Compound; Theory; Result
Al(CH3)3Cl* on Al-terminated D0₂₃ (tI16) ZrAl3(110); rev-vdW-DF2; "smallest bond length between C of the adsorbate and Al of the surface 2.53 angstrom; smallest bond length between Cl of the adsorbate and Al of the surface 2.33 angstrom; maximum Al-C bond length within the adsorbate 2.04 angstrom; Al-Cl bond length of the adsorbed species 2.44 angstrom"
HCHO on η2-CuAl(001), Al/Cu termination, axes chosen so that b < c < a; rev-vdW-DF2; "smallest bond length between C of the adsorbate and Al of the surface 2.06 angstrom; smallest bond length between O of the adsorbate and Al of the surface 1.75 angstrom; maximum C-H bond length within the adsorbate 1.11 angstrom; C-O bond length of the adsorbed species 1.42 angstrom"